DFT results

Crystal	Symmetry	Functional	Result
Pt5AgP2	Immm	r²SCAN	minimum platinum–phosphorus bond distance d_min 2.24 Å; minimum platinum–silver bond distance d_min 2.96 Å
gamma-In2Se3	P61	r²SCAN+rVV10	minimum indium–selenium bond distance d_min 2.57 Å
Cs3Sn2I4Br3	Imm2	r²SCAN+rVV10	minimum tin–bromine bond distance d_min 2.89 Å; minimum tin–iodine bond distance d_min 3.06 Å; minimum cesium–iodine bond distance d_min 3.79 Å; minimum cesium–bromine bond distance d_min 3.93 Å
Ba6 Bi1 I3 Sb2	C2/m	r²SCAN+rVV10	minimum barium–antimony bond distance d_min 3.42 Å; minimum barium–bismuth bond distance d_min 3.45 Å; minimum barium–iodine bond distance d_min 3.70 Å
Ba2 Bi4 Mg3	Cmce	r²SCAN+rVV10	minimum magnesium–bismuth bond distance d_min 2.93 Å; minimum barium–bismuth bond distance d_min 3.56 Å
Ce2 Cu9 Mn3 P7	P-6	r²SCAN	minimum copper–phosphorus bond distance d_min 2.31 Å; minimum manganese–phosphorus bond distance d_min 2.46 Å; minimum cerium–phosphorus bond distance d_min 2.96 Å
Si3 Y2 Zn1	Imm2	r²SCAN	closest Si–Si contact distance 2.30 Å; minimum zinc–silicon bond distance d_min 2.32 Å; minimum yttrium–silicon bond distance d_min 3.02 Å
Al2 Au4 Ca1 Cu1	R-3m	r²SCAN	minimum gold–aluminum bond distance d_min 2.62 Å; minimum copper–gold bond distance d_min 2.63 Å; minimum calcium–gold bond distance d_min 3.11 Å
Co5 Ir1 Ti6	Immm	r²SCAN	minimum titanium–cobalt bond distance d_min 2.58 Å; minimum titanium–iridium bond distance d_min 2.63 Å
Mg1 N2 Pu1	C2/m	r²SCAN	minimum magnesium–nitrogen bond distance d_min 2.24 Å; minimum plutonium–nitrogen bond distance d_min 2.25 Å
Fe2 Na14 O9	P-1	r²SCAN+U	minimum iron–oxygen bond distance d_min 2.04 Å; minimum sodium–oxygen bond distance d_min 2.30 Å
C11H11N3O	P21	r²SCAN+rVV10	minimum hydrogen–nitrogen bond distance d_min 1.01 Å; minimum carbon–hydrogen bond distance d_min 1.08 Å; minimum carbon–oxygen bond distance d_min 1.26 Å; minimum carbon–nitrogen bond distance d_min 1.32 Å; closest C–C contact distance 1.37 Å
C6H2O2Cl4·3H2O	P-1	r²SCAN+rVV10	minimum hydrogen–oxygen bond distance d_min 0.97 Å; minimum carbon–oxygen bond distance d_min 1.34 Å; closest C–C contact distance 1.39 Å; minimum carbon–chlorine bond distance d_min 1.71 Å
Ag3 Al2 Zn1	Pmmn	r²SCAN	minimum silver–aluminum bond distance d_min 2.73 Å; minimum silver–zinc bond distance d_min 2.76 Å
Ga1 Ge1 Mo1 O6	P42nm	r²SCAN+U	minimum germanium–oxygen bond distance d_min 1.89 Å; minimum molybdenum–oxygen bond distance d_min 1.94 Å; minimum gallium–oxygen bond distance d_min 1.96 Å
Ca1 Cs5 F15 Ni4	P63/mmc	r²SCAN+U	minimum nickel–fluorine bond distance d_min 2.00 Å; minimum calcium–fluorine bond distance d_min 2.27 Å; minimum cesium–fluorine bond distance d_min 3.05 Å
Er2 Na3 Tb1 Te6	C2/m	r²SCAN+rVV10	minimum erbium–tellurium bond distance d_min 3.05 Å; minimum terbium–tellurium bond distance d_min 3.08 Å; minimum sodium–tellurium bond distance d_min 3.19 Å
Pt3 Zn5	Cmmm	r²SCAN	minimum platinum–zinc bond distance d_min 2.55 Å
USnF6	P2/c	r²SCAN+rVV10	minimum tin–fluorine bond distance d_min 2.15 Å; minimum uranium–fluorine bond distance d_min 2.21 Å
Ga8 Rh1 Zr2	P4/mmm	r²SCAN	minimum rhodium–gallium bond distance d_min 2.49 Å; closest Ga–Ga contact distance 2.74 Å; minimum zirconium–gallium bond distance d_min 2.88 Å
N1 O5 Pu3	C2/c	r²SCAN	minimum plutonium–nitrogen bond distance d_min 2.22 Å; minimum plutonium–oxygen bond distance d_min 2.29 Å
Au1 In1 Sc2	Fm-3m	r²SCAN	minimum scandium–gold bond distance d_min 3.01 Å; minimum scandium–indium bond distance d_min 3.01 Å
Ba1 Ge1 S2	P21/c	r²SCAN+rVV10	minimum germanium–sulfur bond distance d_min 2.31 Å; minimum barium–sulfur bond distance d_min 3.13 Å
Na3 Sb1 Se3	P213	r²SCAN+rVV10	minimum antimony–selenium bond distance d_min 2.58 Å; minimum sodium–selenium bond distance d_min 2.96 Å